DFT results

Ni2Cu2Zn3Ge (Pmmn), (212) surface by DFT (r2SCAN) (remark: on (212), nearest to Ni) -> Ea(H2(g) dissociative adsorption, r2SCAN) 0.06 eV
ZrF2 (P63/mmc) by r2SCAN+D4 -> barrier height for layer gliding 2.26 meV/Å^2, sliding energy barrier (higher value if there are two interlayer gaps) 2.26 meV/Å^2
La3MoN5 (I4/mcm) by r2SCAN, harmonic -> lowest optical phonon frequency ω_opt(Γ) in r2SCAN (< 0 if imaginary) -115 cm⁻¹, r2SCAN frequency of the highest-lying Γ phonon before the LO-TO correction 908 cm⁻¹, ω_min at cell-doubling q-points (r2SCAN, negative if imaginary) -149 cm⁻¹, phonon ω_min (r2SCAN, negative if imaginary, else 0) -149 cm⁻¹, max. phonon freq. (r2SCAN) 915 cm⁻¹
KMo5S9Se (P-1) by revTPSS -> heat of formation -0.85 eV per atom
CaGaLi2LuMgN4 (P2_1/m) by hybrid DFT (HSE06) -> theoretical smallest direct band-gap energy Eg,dir 3.14 eV, bandgap calculated with spin–orbit coupling (SOC) 3.13 eV
CGa2Mo3 (P4_132) by DFT (r2SCAN) -> V/N 13.3 Å^3/atom
Al5As5Be2Te5Zn3 (P-4) by hybrid DFT (HSE06) -> bandgap calculated with spin–orbit coupling (SOC) 2.21 eV
BiCInZr2 (P-3m1) by r2SCAN+rVV10, with faces that a learned potential relaxed and DFT didn't -> energy of formation of a 5 nm nanocrystal based on surface slabs optimised with an ML potential instead of DFT -0.528 eV per atom